Calculated properties

a (120)-oriented MnVO3-II surface (top layer O (out of MnO2), then O, MnO (out of MnO2) and 2 V) was studied in r²SCAN, where its shift of the outer O atoms toward the vacuum, relative to the slab midplane equals -0.15 Å.

Within r²SCAN, a (100)-oriented orthorhombic Sc2PtCuGa4 surface (No. 38) (top layer half a layer of ScCu, then Ga) is found to have a shift of the outer Sc atoms toward the vacuum, relative to the slab midplane of -0.43 Å and a shift of the outer Cu atoms toward the vacuum, relative to the slab midplane of -0.45 Å.

Within r2SCAN+rVV10, a (010)-oriented orthorhombic SbN2F5 surface (No. 71) (top layer 2 F, then N) is found to have a shift of the outer F atoms toward the vacuum, relative to the slab midplane of -0.03 Å.

A (11-20) slab of rambergite (MnS) (top layer MnS, then MnS) was studied in r²SCAN, where its shift of the outer Mn atoms toward the vacuum, relative to the slab midplane equals -0.47 Å and its shift of the outer S atoms toward the vacuum, relative to the slab midplane equals 0.11 Å.

Within r²SCAN, a (101)-oriented orthorhombic Sc3RuSi3 surface (No. 62) (top layer Si, then Sc, Sc and Si) is found to have a shift of the outer Si atoms toward the vacuum, relative to the slab midplane of 0.02 Å.

a (001)-oriented monoclinic YCuSe2 surface (No. 12) (top layer Se, then Y) was studied in r²SCAN, where its shift of the outer Se atoms toward the vacuum, relative to the slab midplane equals 0.01 Å.

Within r²SCAN, the (10-11) surface of LaY2Cu2Al7 (R-3m) (ending in half a plane of La over Al) is found to have a shift of the outer La atoms toward the vacuum, relative to the slab midplane of -0.22 Å.

Within r2SCAN+rVV10, a (001)-oriented orthorhombic TaNi2TeSe surface (No. 62) (top layer TeSe, then 2 Ni) is found to have a shift of the outer Se atoms toward the vacuum, relative to the slab midplane of 0.01 Å and a shift of the outer Te atoms toward the vacuum, relative to the slab midplane of 0.03 Å.